Calculations on AuCl₃Cu₂ in P3m1 with DFT-PBEsol yield an atomic volume of 20 Å³ per atom.

Calculations on CdSTe₅Zn₅ in P3m1 with DFT-PBEsol yield a lattice constant a of 4.246 Å, a cell length c of 21.05 Å, a ρ of 5.606 g/cm^3 and a mean nearest-neighbor separation of 2.570 Å.

Calculations on In in I4̄3d with DFT (LDA) yield a N(E) within ~0.2 eV of EF of 0.529 states/eV per atom.

Calculations on GePt₂Si in Pmc2₁ (+1.6% uniaxial strain along [100]) with DFT-PBEsol yield a longest Pt bond length in the first coordination shell of 2.944 Å and an average lateral strain of -0.604 %.

With DFT-PBEsol, we obtain for As₂Nb₃P₂Ta in Cm (+1% biaxial strain in the (001) plane, other dimensions held) a mean nearest-neighbor separation of 2.551 Å, a minimum distance from P to its nearest neighbors of 2.517 Å and a longest P bond length in the first coordination shell of 2.556 Å.

With DFT-PBEsol, we obtain for Br₅K₂Na₃ in I4/mmm a C33 of 41.85 GPa, a C44 of 6.68 GPa, a Voigt-Reuss-Hill Poisson ratio ν_VRH of 0.271, a longitudinal acoustic velocity (polycrystalline average) of 3.194 km s⁻¹, an isotropic aggregate VS of 1.791 km s⁻¹ and a Debye temperature from elastic constants of 191.0 K.

With DFT-PBE, we obtain for Ge₄PbSiTa₂ in P4̄2m (+2% biaxial strain in the (001) plane, other dimensions held) a mean nearest-neighbor separation of 2.560 Å, a minimum distance from Pb to its nearest neighbors of 2.918 Å and a longest Pb bond length in the first coordination shell of 2.918 Å.

Calculations on Li₂NbO₆Ta in R3 with DFT-PBE (remark: doubtful) yield an average electron effective mass of 2.70 m0.